{"formula": "complex of one oxygen vacancy and 2 hydrogen atoms near the a-Al2O3/a-InGaZn4O7 interface", "case": "6.4 Å into the a-InGaZn4O7 from interface 1", "xc": "TASK", "remark": "one site in one model; the glass itself may hold the carrier; the passivant doesn't stay bonded at the defect; a nearby site is lower; a lower state of another sort isn't counted; includes a wider rearrangement of the stack; the same calculation in HSE06 missed its lab check", "+2/0 CTL referenced to the VBM of amorphous InGaZn4O7 [eV]": 1.95}